Mn substituting for Cu in Cu3Ni (Pm-3m) (16.7% Mn) was studied in WC, where its density of states within about 0.4 eV of the Fermi energy equals 0.384 states/eV per atom, its near-EF spin polarization equals -4.40 %, its total spin moment per cell equals 4.517 Bohr magnetons and its largest local magnetic moment (spin contribution) equals 3.482 Bohr magnetons.

A neutral W interstitial in W (Im-3m) (32-atom cell) was studied in rSCAN, where its density of states within about 0.4 eV of the Fermi energy equals 0.510 states/eV per atom.

ordered Hf0.8Zr0.2C (R-3m) was studied in TPSS, where its density of states within about 0.4 eV of the Fermi energy equals 0.152 states/eV per atom.

Within AM05, a neutral Ti vacancy defect (Vac_Ti) (next to 8 Al, 2 Ta and 2 Ti) in Al2TaTi (C2/m) (36 atoms/cell) is found to have a density of states within about 0.4 eV of the Fermi energy of 0.658 states/eV per atom.

AlCuRu (Fmmm) was studied in DFT-PBE, where its density of states within about 0.4 eV of the Fermi energy equals 0.555 states/eV per atom.

Within DFT-PBE, a neutral Ti-on-Ta antisite defect (Ti_Ta) in TaTiSi2 (R-3m) (28 atoms/cell) is found to have a density of states within about 0.4 eV of the Fermi energy of 0.546 states/eV per atom.

Within DFT-PBEsol, a neutral Co vacancy defect (Vac_Co) in AlCoAg (I4mm) (27 atoms/cell) is found to have a density of states within about 0.4 eV of the Fermi energy of 0.628 states/eV per atom.

A neutral Co-on-Mn antisite defect (Co_Mn) in CoMnCaP2 (I-4m2) (25 atoms/cell) was studied in DFT-PBE, where its density of states within about 0.4 eV of the Fermi energy equals 0.545 states/eV per atom.

Within optB88-vdW, Te-site P (P_Te) in PtTe (R-3m) (+1% equibiaxial strain parallel to (0001), P doping level 12.5%) is found to have a density of states within about 0.4 eV of the Fermi energy of 0.463 states/eV per atom.

Within PW91+U, C-site Cl (Cl_C) in VTaC (P3m1) (1-in-9 replacement) is found to have a density of states within about 0.4 eV of the Fermi energy of 0.549 states/eV per atom.

Within r²SCAN+rVV10, W3Ta2Ge2Si8 (Fmm2) is found to have a density of states within about 0.4 eV of the Fermi energy of 0.236 states/eV per atom.

Within DFT (LDA), Au-site Mg (Mg_Au) in BeAuSb (Cmc21) (1-in-8 replacement) is found to have a density of states within about 0.4 eV of the Fermi energy of 0.199 states/eV per atom.

Within DFT-PBE, ScTiB4 (Immm) is found to have a density of states within about 0.4 eV of the Fermi energy of 0.231 states/eV per atom, a polarization-averaged intraband plasma energy of 4.944 eV, an orientationally averaged ρλ figure of merit of 12.49 10⁻¹⁶ Ω m² and an energy of mixing ΔE_mix (reference states: TiB2 and ScB2, both in space group P6/mmm) of 17.55 meV per atom.

Within DFT (r2SCAN), Pt-site Pd (Pd_Pt) (next to 2 Au and 10 Pt) in AuPt7 (Fm-3m) (dopant: Pd, 3.57%) is found to have a density of states within about 0.4 eV of the Fermi energy of 1.225 states/eV per atom.

Fe-site Mn (Mn_Fe) in Fe2B (I4/mcm) (dopant: Mn, 6.25%) was studied in DFT-PBEsol, where its density of states within about 0.4 eV of the Fermi energy equals 0.903 states/eV per atom, its near-EF spin polarization equals -0.87 %, its total spin moment per cell equals 24.29 Bohr magnetons and its largest local magnetic moment (spin contribution) equals 1.696 Bohr magnetons.

Within DFT (LDA), Ga3N2P (P63mc) is found to have a density of states within about 0.4 eV of the Fermi energy of 0.064 states/eV per atom.

Si-site As (As_Si) in Cr3Si-type Mo3Si (1-in-8 replacement) was studied in DFT-PBE, where its density of states within about 0.4 eV of the Fermi energy equals 0.492 states/eV per atom.

Within PBE+D3(BJ), Zr-site Al (Al_Zr) in NbZrS3Te (P3m1) (1-in-4 replacement) is found to have a density of states within about 0.4 eV of the Fermi energy of 0.481 states/eV per atom.

Zn6Eu3As4P2 (C2/m) was studied in DFT (r2SCAN) (remark: doubtful), where its density of states within about 0.4 eV of the Fermi energy equals 0.382 states/eV per atom and its near-EF spin polarization equals 78.64 %.

Within DFT (LDA), Pb3Ba (R-3m) is found to have a density of states within about 0.4 eV of the Fermi energy of 0.520 states/eV per atom.

Nb-site Ta (Ta_Nb) in MoNbSe4 (P-3m1) (dopant: Ta, 16.7%) was studied in PBE+D3(BJ) (remark: doubtful), where its density of states within about 0.4 eV of the Fermi energy equals 0.380 states/eV per atom.

Within SCAN, neutral Cu in an interstitial position (Cu_i) in Si7C (P-43m) (32 atoms/cell) (remark: doubtful) is found to have a density of states within about 0.4 eV of the Fermi energy of 0.127 states/eV per atom.

Within DFT-PBE, a neutral Ru vacancy defect (Vac_Ru) in RuMo (P-6m2) (36 atoms/cell) is found to have a density of states within about 0.4 eV of the Fermi energy of 0.988 states/eV per atom.

N-site S (S_N) (site 2 of 2) in Ti8CN3 (Cmmm) (1-in-6 replacement) was studied in DFT (LDA), where its density of states within about 0.4 eV of the Fermi energy equals 0.551 states/eV per atom.

Within WC, N-site Cl (Cl_N) in Cr2Nb2CN (P4mm) (1-in-4 replacement) is found to have a density of states within about 0.4 eV of the Fermi energy of 0.528 states/eV per atom.

Within LAK, delta-WC is found to have a density of states within about 0.4 eV of the Fermi energy of 0.123 states/eV per atom.

Within DFT-PBEsol, Si-site Ga (Ga_Si) (site 5 of 5) in Si5C3Ge2 (Cm) (dopant: Ga, 20%) is found to have a density of states within about 0.4 eV of the Fermi energy of 0.120 states/eV per atom.

Within DFT-PBEsol, Si-site In (In_Si) (next to 1 Ge and 3 Sn) in ordered Si0.5Ge0.25Sn0.25 (P3m1) (dopant: In, 5.56%) is found to have a density of states within about 0.4 eV of the Fermi energy of 0.127 states/eV per atom.

Within WC, ordered Ta0.5Nb0.5N (Imm2) is found to have a density of states within about 0.4 eV of the Fermi energy of 0.093 states/eV per atom.

Within DFT-PBEsol, TiN (I4/mmm) (at a (001) biaxial strain of -0.75%) is found to have a density of states within about 0.4 eV of the Fermi energy of 0.395 states/eV per atom.

Si substituting for P in TaNbAsP (Imm2) (11.1% Si) was studied in DFT-PBEsol, where its density of states within about 0.4 eV of the Fermi energy equals 0.262 states/eV per atom.

Sn substituting for Mg (site 2 of 7) in BaMg14Ga (Amm2) (7.14% Sn) was studied in DFT-PBEsol, where its density of states within about 0.4 eV of the Fermi energy equals 0.480 states/eV per atom.